[HSE06] orthorhombic Zr3CuN (Cmcm): near-Fermi-level density of states (DOS, window half-width ≈ 0.2 eV) = 0.509 states/eV per atom
[OFR2] tetragonal SnCdTeSe (P4/mmm), pressure: 1 GPa: near-Fermi-level density of states (DOS, window half-width ≈ 0.2 eV) = 0.168 states/eV per atom, Fermi-surface average of vF = 7.738 10⁵ m/s
[HSE03] RuPtP (F-43m), +1% biaxial strain in the (110) plane: near-Fermi-level density of states (DOS, window half-width ≈ 0.2 eV) = 0.280 states/eV per atom, Fermi-surface average of vF = 10.20 10⁵ m/s
[PBEsol] cubic SrMoS3 (Pm-3m): near-Fermi-level density of states (DOS, window half-width ≈ 0.2 eV) = 0.506 states/eV per atom
[rev-vdW-DF2] tetragonal WSiSe (P4/nmm): near-Fermi-level density of states (DOS, window half-width ≈ 0.2 eV) = 0.399 states/eV per atom
[r²SCAN] tetragonal CuMoFe2Pt4 (P4/mmm), ε_biax = +0.75% in the (001) plane: near-Fermi-level density of states (DOS, window half-width ≈ 0.2 eV) = 0.552 states/eV per atom, DOS spin polarization near EF = -21.67 %, largest local spin magnetic moment μ_spin = 3.285 μ_B, strain energy Es = 1.613 meV per atom, mean biaxial stress (tension positive) = 2.348 GPa
[OFR2] rhombohedral HfZrTi2N4 (R3m), pressure: 9 GPa: near-Fermi-level density of states (DOS, window half-width ≈ 0.2 eV) = 0.336 states/eV per atom
[r2SCAN+SOC] tetragonal Ti3V2C3N2 (I4/mmm): near-Fermi-level density of states (DOS, window half-width ≈ 0.2 eV) = 0.431 states/eV per atom
[PBEsol] tetragonal Ca5Cd4Al (P4/mmm) (remark: doubtful): near-Fermi-level density of states (DOS, window half-width ≈ 0.2 eV) = 0.609 states/eV per atom
[PBEsol] NiRu3Co2 (Amm2), +1.5% biaxial strain in the (100) plane: near-Fermi-level density of states (DOS, window half-width ≈ 0.2 eV) = 1.247 states/eV per atom, DOS spin polarization near EF = -6.86 %, largest local spin magnetic moment μ_spin = 1.165 μ_B, strain energy Es = 8.631 meV per atom, mean biaxial stress (tension positive) = 7.641 GPa
[LDA] orthorhombic ZrCuAl (Imma), uniaxially strained by -1.5% along [010]: near-Fermi-level density of states (DOS, window half-width ≈ 0.2 eV) = 1.159 states/eV per atom
[PBEsol+U] BaCuAsF (P4/nmm): near-Fermi-level density of states (DOS, window half-width ≈ 0.2 eV) = 0.348 states/eV per atom
[LDA] monoclinic TiCrPd4 (C2/m) (remark: not the ground state): near-Fermi-level density of states (DOS, window half-width ≈ 0.2 eV) = 0.773 states/eV per atom, DOS spin polarization near EF = 5.28 %, largest local spin magnetic moment μ_spin = 2.546 μ_B
[LDA] hexagonal Mn3Al (P63/mmc) (remark: not the ground state): near-Fermi-level density of states (DOS, window half-width ≈ 0.2 eV) = 1.490 states/eV per atom, DOS spin polarization near EF = 15.24 %, largest local spin magnetic moment μ_spin = 0.277 μ_B
[AM05] WPd4 (R-3m): near-Fermi-level density of states (DOS, window half-width ≈ 0.2 eV) = 1.171 states/eV per atom
[r2SCAN+SOC] orthorhombic ZrTi2S (Cmcm): near-Fermi-level density of states (DOS, window half-width ≈ 0.2 eV) = 0.645 states/eV per atom
[mBEEF] hexagonal InYGa (P-62m): near-Fermi-level density of states (DOS, window half-width ≈ 0.2 eV) = 0.604 states/eV per atom
[PBEsol] trigonal Hf2CoCu3Al2 (P3m1), uniaxially strained by -0.8% along [11-20]: near-Fermi-level density of states (DOS, window half-width ≈ 0.2 eV) = 0.527 states/eV per atom, strain energy Es = 0.604 meV per atom, stress along the uniaxial loading direction (positive for tension) = -1.653 GPa
[TM] rhombohedral Hf4N3 (R-3m), ε_biax = -1.5% in the (0001) plane: near-Fermi-level density of states (DOS, window half-width ≈ 0.2 eV) = 0.396 states/eV per atom
[rMS-RPBEl] AlB2 (P6/mmm), +3.6% shear strain between [11-20] and [1-100]: near-Fermi-level density of states (DOS, window half-width ≈ 0.2 eV) = 0.127 states/eV per atom, strain energy Es = 8.105 meV per atom, shearing stress = 8.392 GPa
[PBEsol+SOC] tetragonal YCoGa5 (P4/mmm): near-Fermi-level density of states (DOS, window half-width ≈ 0.2 eV) = 0.271 states/eV per atom
[LDA] monoclinic ZrTiPd2Si4 (Pm), ε_biax = +0.75% in the (001) plane: near-Fermi-level density of states (DOS, window half-width ≈ 0.2 eV) = 0.421 states/eV per atom
[r2SCAN-L] orthorhombic Co2Zn2GaSn (Amm2): near-Fermi-level density of states (DOS, window half-width ≈ 0.2 eV) = 0.545 states/eV per atom
[PBEsol] tetragonal Nb2Mo2AgCu3 (P4mm), ε_biax = -0.8% in the (001) plane: near-Fermi-level density of states (DOS, window half-width ≈ 0.2 eV) = 0.797 states/eV per atom, strain energy Es = 2.128 meV per atom, mean biaxial stress (tension positive) = -2.488 GPa
[PBEsol] orthorhombic TaGe (Immm): near-Fermi-level density of states (DOS, window half-width ≈ 0.2 eV) = 0.245 states/eV per atom, Fermi-surface average of vF = 3.870 10⁵ m/s, shear modulus (VRH average) = 79.93 GPa, VRH Young's modulus = 207.8 GPa, Poisson's ratio (Hill) = 0.300, longitudinal wave velocity of the polycrystalline aggregate = 4.770 km/s
[BLYP] tetragonal CaPdCuGa2 (I-4m2), pressure: 2.5 GPa: near-Fermi-level density of states (DOS, window half-width ≈ 0.2 eV) = 0.484 states/eV per atom
[r²SCAN] tetragonal MgPt5Sn (P4/mmm): near-Fermi-level density of states (DOS, window half-width ≈ 0.2 eV) = 0.633 states/eV per atom
[PBEsol] orthorhombic SrMg2Hg6 (Immm), in the SrMg2Zn6 lattice: near-Fermi-level density of states (DOS, window half-width ≈ 0.2 eV) = 0.362 states/eV per atom
[PBEsol] NaDyO2 (R-3m) (remark: doubtful: the average over energy may be far from the value at the Fermi level itself, and can even change the other way): near-Fermi-level density of states (DOS, window half-width ≈ 0.2 eV) = 1.217 states/eV per atom
[PBEsol] monoclinic HfNb4 (C2/m), in the TiNb4 lattice: near-Fermi-level density of states (DOS, window half-width ≈ 0.2 eV) = 1.371 states/eV per atom, shear modulus (VRH average) = 39.72 GPa, VRH Young's modulus = 111.5 GPa, Poisson's ratio (Hill) = 0.404, longitudinal wave velocity of the polycrystalline aggregate = 4.834 km/s, polycrystalline transverse sound velocity = 1.938 km/s
[PBEsol] tetragonal ZrIrGa5 (P4/mmm), ε_biax = -2% in the (001) plane: near-Fermi-level density of states (DOS, window half-width ≈ 0.2 eV) = 0.348 states/eV per atom, mean biaxial stress (tension positive) = -4.099 GPa
[HSE06] tetragonal FeSn4 (P4/mcc), +1.5% (001) biaxial strain, out-of-plane dimension fixed (remark: doubtful): near-Fermi-level density of states (DOS, window half-width ≈ 0.2 eV) = 0.134 states/eV per atom